Calculations on a mercury-for-aluminum substitution (site 5 of 5) in Ni2Al9 in P2_1/c (sublattice concentration 1/36) with PET-MAD-S 1.6 (machine-learned potential) yield a substitution energy of 0.7 eV.
Calculations on a nickel-for-iron substitution in FePt3 in P4/mmm (sublattice concentration 1/8) with r²SCAN+rVV10 yield a substitution energy of 0.9 eV.
Calculations on I substituting for Te (site 1 of 2) in YSc2In3Te6 in C2/m (1 in 18) with r²SCAN+rVV10+SOC (remark: doubtful: it includes the strain energy of another functional's geometry) yield a substitution energy of 0.4 eV.
With r²SCAN+D3(BJ)-ATM, we obtain for a selenium-for-oxygen substitution (site 1 of 2) in hexagonal barium titanium oxide (sublattice concentration 1/18) a substitution energy of 4.8 eV.